DFT results

Crystal  Symmetry  System  Method  Remark  Result
orthorhombic Co2MnO3  Imm2  -  r²SCAN+U  -  mean atomic volume 12.3 Å^3/atom
GaSnTaS5  P1  no spin  r²SCAN+rVV10  -  mean atomic volume 22.6 Å^3/atom
orthorhombic GaSnTi  Fddd  -  DFT (r2SCAN)  the magnetic order is undecided  maximum on-site magnetic moment 0.60 μB; μ_0M 0.15 T; spin polarization ratio at the Fermi energy (absolute value) 28 %; magnetic energy difference ΔE = E_other − E_FM (lowest-energy other order) 1 meV per magnetic atom
monoclinic BCCeCsO6  Cc  -  r²SCAN+rVV10  -  calculated E_g^dir 1.83 eV
LiBe4P3  Cmcm  -  AFQMC on cohesion (against r²SCAN)  -  AFQMC correction to the cohesive energy -0.09 eV/atom
orthorhombic SrTe2  Immm  -  the learned potential PET-MAD, at its own relaxed structure and not DFT's  -  equilibrium volume predicted by a machine-learned interatomic potential 36.64 Å^3/atom; MLIP formation energy (MLIP-relaxed structures) -1.121 eV/atom; ΔE_MLIP vs. competing phases (all phases MLIP-relaxed) 264 meV atom⁻¹
monoclinic Be2F8LiNd  P21  -  DFT (r2SCAN)  -  ρ_calc 3.64 g/cm³; ΔE vs. competing phases 58 meV atom⁻¹
monoclinic GeInNi  P21/m  -  the learned potential PET-OMATPES, at its own relaxed structure and not DFT's  -  equilibrium volume predicted by a machine-learned interatomic potential 18.04 Å^3/atom; MLIP formation energy (MLIP-relaxed structures) -0.140 eV/atom; ΔE_MLIP vs. competing phases (all phases MLIP-relaxed) 34 meV atom⁻¹
tetragonal O6PdTi2  P42/mnm  without spin polarization  DFT (r2SCAN)  -  ρ_calc 5.23 g/cm³; E_coh 5.73 eV/atom
monoclinic FeSc2Te4  P2/m  -  r²SCAN+rVV10  -  ρ_calc 5.79 g/cm³; E_coh 4.36 eV/atom; D(E_F) 0.052 per eV per atom
CsBi2VO6  P21/m  -  r²SCAN+rVV10  -  compression modulus 36 GPa
orthorhombic B2BeC2  Pmmn  -  hybrid DFT (HSE06)  -  calculated bandgap 1.10 eV